Simulation summary

Crystal & Symmetry & System & Functional & Result \\
\hline
Li2TaNbO6 & R3 & zirconium substitutional on tantalum, 1 in 4 & PBEsol+U & total magnetization of the cell 0.999 μ_B; highest spin magnetic moment among all atomic sites 0.097 μ_B \\
MgLa2Zn3In4 & C222 & cadmium substitutional on indium (site 2 of 3), 1 in 12 & PET-OMAD-S (machine-learned potential) & energy of substitution 0.10 eV \\